Ga2Ru8TaZr5 in P2/m by r2SCAN meta-GGA → average distance between Zr and its 8 nearest neighbours 2.761 angstrom, average distance between Ta and its 8 nearest neighbours 2.711 angstrom
ordered Zr0.25Ti0.75Te3 in Cm by r²SCAN+D3(BJ) → average distance between Zr and its 8 nearest neighbours 2.987 angstrom, average distance between Ti and its 8 nearest neighbours 2.920 angstrom